non-crystalline In-Ga oxide of metal composition In:Ga = 1:2, Ga atom (with a share of the trapped electrons; neighbours O at 1.84 and 2.07 Å; nearest metal In at 2.75 Å; 0.8 Å from the defect) at an O vacancy with one H 2.7 Å away (charge -1; as H on metal; the missing O was bonded to 1 In and 2 Ga; the metals nearest to the vacant site are Ga at 0.8 Å, In at 2.3 Å, Ga at 2.8 Å, Ga at 3.2 Å and Ga at 3.5 Å) by HSE06 ΔSCF on r2SCAN geometries (remark: not checked against measurements; a learned potential made the glass; metals trap two of the electrons, and in HSE06 such forms are almost never as stable as charge +1; without the cell's charged background, about 0.2 eV higher per unit of positive charge) => core-level Ga 2p binding-energy shift (relative to its element's mean in the defect-free film) -0.27 eV
CuAu-I ordered InGaAs2 in P-4m2, C on As's site next to Te on As's site, In and Ga in alternate (001) planes (the real alloy is mostly random), charge 0, atom: Ga with 1 C at 2.00 Å, 2 As at 2.51 Å and 1 Te at 2.85 Å, 2.0 Å from the defect by HSE06 ΔSCF on r2SCAN geometries (remark: such values missed their lab check, which had only other elements; one k-point can split like atoms by about 0.3 eV) => core-level Ga 2p binding-energy shift (relative to the perfect crystal) 0.10 eV
amorphous oxide with a metal composition of In:Ga:Zn = 2:3:1, Ga atom (with a share of the trapped electrons; neighbours O at 1.87, 1.92 and 1.96 Å; nearest metal In at 3.07 Å; 1.59 Å from the defect) at an O vacancy (charge 0; the missing O was bonded to 2 In and 2 Ga; nearest metals Ga at 1.6 Å, In at 2.0 Å, In at 2.2 Å, Ga at 2.2 Å and Zn at 3.5 Å) by HSE06 ΔSCF on r2SCAN geometries (remark: not checked against measurements; a learned potential made the glass) => core-level Ga 2p binding-energy shift (relative to its element's mean in the defect-free film) 0.02 eV
Ga2O3 with an amorphous structure, Ga atom (neighbours O at 1.85, 1.87 and 1.87 Å; H at 1.60 Å; nearest metal Ga at 3.08 Å; 1.6 Å from the defect) at an O vacancy holding two H (charge 0; as two H on metals; the missing O was bonded to 3 Ga; nearest metals Ga at 1.7 Å, Ga at 2.1 Å, Ga at 2.9 Å, Ga at 3.2 Å and Ga at 3.5 Å) by LAK ΔSCF on r2SCAN geometries (remark: not checked against measurements; a learned potential made the glass) => core-level Ga 2p binding-energy shift (relative to its element's mean in the defect-free film) 0.44 eV
amorphous In-Ga-Zn oxide (In:Ga:Zn = 1:4:1), Ga atom (neighbours O at 1.81, 1.85, 1.86 and 1.89 Å; nearest metal In at 2.94 Å; 2.14 Å from the defect) at an O vacancy (charge +2; the missing O was bonded to 2 Ga and 1 Zn; nearest metals Ga at 2.1 Å, Ga at 2.4 Å, Ga at 2.8 Å, Ga at 3.0 Å and Zn at 3.2 Å) by LAK ΔSCF on r2SCAN geometries (remark: not checked against measurements; a learned potential made the glass; without the cell's charged background, about 0.2 eV higher per unit of positive charge) => core-level Ga 2p binding-energy shift (relative to its element's mean in the defect-free film) 0.31 eV
amorphous oxide with a metal composition of In:Ga:Zn = 5:1:3, Ga atom (with a share of the trapped electrons; neighbours O at 1.88, 1.95 and 1.97 Å; nearest metal In at 2.64 Å; 4.63 Å from the defect) at interstitial H (charge -1; as a hydroxyl; nearest metals Zn at 2.6 Å, Zn at 2.6 Å, In at 2.6 Å, In at 2.6 Å and Ga at 2.7 Å) by HSE06 ΔSCF on r2SCAN geometries (remark: not checked against measurements; a learned potential made the glass; metals trap two of the electrons, and in HSE06 such forms are almost never as stable as charge +1; includes a lasting rearrangement of the glass; without the cell's charged background, about 0.2 eV higher per unit of positive charge) => core-level Ga 2p binding-energy shift (relative to its element's mean in the defect-free film) 0.02 eV
amorphous In-Ga oxide (In:Ga = 1:1), Ga atom (neighbours O at 1.81, 1.82 and 1.87 Å; H at 1.67 Å; nearest metal Ga at 3.01 Å; 1.67 Å from the defect) at interstitial H (charge -1; as H on metal; nearest metals Ga at 1.7 Å, In at 1.8 Å, Ga at 2.7 Å, In at 3.1 Å and Ga at 3.3 Å) by LAK ΔSCF on r2SCAN geometries (remark: not checked against measurements; a learned potential made the glass; usually not the lowest form at this charge; includes a lasting rearrangement of the glass; without the cell's charged background, about 0.2 eV higher per unit of positive charge) => core-level Ga 2p binding-energy shift (relative to its element's mean in the defect-free film) -0.05 eV
amorphous In-Ga-Zn oxide (In:Ga:Zn = 1:3:2), Ga atom (with a share of the trapped electrons; neighbours O at 1.84, 1.85 and 1.90 Å; nearest metal Ga at 2.66 Å; 1.54 Å from the defect) at an O vacancy (charge 0; the missing O was bonded to 2 Ga and 1 Zn; nearest metals Ga at 1.5 Å, Ga at 1.6 Å, Zn at 1.9 Å, Ga at 3.5 Å and Zn at 3.5 Å) by LAK ΔSCF on r2SCAN geometries (remark: not checked against measurements; a learned potential made the glass) => core-level Ga 2p binding-energy shift (relative to its element's mean in the defect-free film) -0.10 eV
GaN(0001) with an overlayer of Al2O3, Ga atom (bonded to 1 O at 1.91 Å and 3 N at 1.95 to 1.97 Å; 5.2 Å from the defect's centre; 0.8 Å into the GaN from the interface at the Ga face (0001) of GaN) at a Ga vacancy (charge +3; 6.1 Å into the GaN from the interface at the Ga face (0001) of GaN) in a stack by HSE06 ΔSCF (remark: atoms' shifts narrowly missed their lab check; one small model of the interface; the glass has partly ordered; atoms move off their sites) => core-level Ga 2p binding-energy shift (relative to the same atom without the defect) 0.94 eV
non-crystalline In-Ga oxide of metal composition In:Ga = 1:5, Ga atom (with a share of the trapped electrons; neighbours O at 1.84, 1.90 and 1.94 Å; nearest metal Ga at 2.42 Å; 1.64 Å from the defect) at an O vacancy (charge 0; the missing O was bonded to 3 Ga; nearest metals Ga at 1.5 Å, Ga at 1.6 Å, Ga at 2.3 Å, In at 3.5 Å and Ga at 3.7 Å) by LAK ΔSCF on r2SCAN geometries (remark: not checked against measurements; a learned potential made the glass) => core-level Ga 2p binding-energy shift (relative to its element's mean in the defect-free film) -0.34 eV
gallium(III) arsenide (GaAs), Si(As)-Zn(Ga) associate, charge 0, atom: Ga with 1 Si at 2.38 Å and 3 As at 2.46 to 2.50 Å, 2.4 Å from the defect by HSE06 ΔSCF on r2SCAN geometries (remark: such values missed their lab check, which had only other elements; one k-point can split like atoms by about 0.3 eV; less sure, as charge may have moved towards the hole) => core-level Ga 2p binding-energy shift (relative to the perfect crystal) -0.38 eV
amorphous InGaZnO4 of low density (5.24 g/cm³), Ga atom (with a share of the trapped electrons; neighbours O at 1.86, 1.88 and 1.89 Å; nearest metal Zn at 2.59 Å; 1.56 Å from the defect) at an O vacancy with one H 2.4 Å away (charge -1; as H on metal; the missing O was bonded to 1 Ga and 2 Zn; the metals nearest to the vacant site are Zn at 1.5 Å, Ga at 1.6 Å, Zn at 1.6 Å, Zn at 3.5 Å and Ga at 3.6 Å) by LAK ΔSCF on r2SCAN geometries (remark: not checked against measurements; a learned potential made the glass; metals trap two of the electrons, and in HSE06 such forms are almost never as stable as charge +1; without the cell's charged background, about 0.2 eV higher per unit of positive charge) => core-level Ga 2p binding-energy shift (relative to its element's mean in the defect-free film) -0.94 eV
gallium(III) nitride (GaN), Sc(Ga)-H(i) associate, charge +1, atom: Ga with 4 N at 1.91 to 2.05 Å, 2.1 Å from the defect by HSE06 ΔSCF on r2SCAN geometries (remark: such values missed their lab check, which had only other elements) => core-level Ga 2p binding-energy shift (relative to the perfect crystal) 0.82 eV
aluminum nitride (AlN), Ga(Al)-Ga(Al) associate, charge 0, atom: Ga with 4 N at 1.94 to 1.95 Å, part of the defect by r2SCAN ΔSCF (remark: such values missed their lab check, which had only other elements) => core-level Ga 2p binding-energy shift (relative to Ga on Al's site at charge 0) -0.04 eV, initial-state part of the Ga 2p shift (relative to Ga on Al's site at charge 0) -0.04 eV, final-state (screening) part of the Ga 2p shift (relative to Ga on Al's site at charge 0) 0.00 eV
amorphous oxide with a metal composition of In:Ga:Zn = 3:2:1, Ga atom (with a share of the trapped electrons; neighbours O at 1.87, 1.91 and 1.98 Å; nearest metal In at 2.68 Å; 1.53 Å from the defect) at an O vacancy (charge 0; the missing O was bonded to 2 In, 1 Ga and 1 Zn; nearest metals Ga at 1.5 Å, In at 2.1 Å, In at 2.6 Å, Zn at 2.9 Å and Zn at 3.0 Å) by r2SCAN ΔSCF (remark: not checked against measurements; a learned potential made the glass) => core-level Ga 2p binding-energy shift (relative to its element's mean in the defect-free film) -0.51 eV
amorphous Ga-Zn oxide (Ga:Zn = 5:1), Ga atom (neighbours O at 1.90, 1.92, 2.00 and 2.00 Å; H at 1.61 Å; nearest metal Ga at 2.93 Å; 1.61 Å from the defect) at an O vacancy with one H 2.1 Å away (charge -1; as H on metal; the missing O was bonded to 3 Ga; the metals nearest to the vacant site are Ga at 1.5 Å, Ga at 1.6 Å, Ga at 2.1 Å, Ga at 3.2 Å and Zn at 3.3 Å) by HSE06 ΔSCF on r2SCAN geometries (remark: not checked against measurements; a learned potential made the glass; metals trap two of the electrons; without the cell's charged background, about 0.2 eV higher per unit of positive charge) => core-level Ga 2p binding-energy shift (relative to its element's mean in the defect-free film) -0.23 eV